Computed values

SnLi2SiS4 in Cm, monoclinic; DFT-r2SCAN; electron DOS effective mass 2.7 m₀; conduction band effective density of states Nc at 300 K 1.1e+20 cm⁻³; splitting between the lowest and second-lowest conduction bands 0.37 eV; hole effective mass mp* 0.56 m₀; hole DOS mass mdh 2.5 m₀; 300 K effective density of valence-band states NV 9.8e+19 cm⁻³